DFT results

tetragonal PdAuZn in I4mm was studied in PBEsol, where its energy of formation equals -0.3 eV/atom.
Within HSE06, TaMoW2 in Fm-3m (remark: doubtful: it includes the strain energy of another functional's geometry) is found to have an energy of formation of -0.1 eV/atom.
GaAl2AsN2 in P3m1 was studied in HSE06 (remark: doubtful: it includes the strain energy of another functional's geometry), where its energy of formation equals -0.7 eV/atom.
orthorhombic TaNbCN in Pmn2₁ was studied in PBEsol, where its energy of formation equals -0.9 eV/atom.
Within r2SCAN, tetragonal BeAg₂PbS₄ in I4̄ is found to have an energy of formation of -0.4 eV/atom.
Within r2SCAN, tetragonal KNaS in P4/nmm is found to have an energy of formation of -1.3 eV/atom.
orthorhombic HfZr₂VN₄ in Pmmm was studied in HSE06 (remark: doubtful: it includes the strain energy of another functional's geometry), where its energy of formation equals -1.7 eV/atom.
tetragonal In₅GaS₈ in I4̄ was studied in HSE06, where its energy of formation equals -0.6 eV/atom.
orthorhombic BAlIn₂N₃P in Amm2 was studied in PET-OMat-S (machine-learned potential), where its energy of formation equals -0.3 eV/atom.
hexagonal Sc₄InGeC₂ in P6̄m2 was studied in SevenNet-l3i5 (machine-learned potential), where its energy of formation equals -0.6 eV/atom.
tetragonal Ca₂AuAg in P4/mmm was studied in rev-vdW-DF2, where its energy of formation equals -0.6 eV/atom.
rhombohedral HfTeH₂ in R3̄m was studied in r2SCAN+rVV10, where its energy of formation equals -0.6 eV/atom.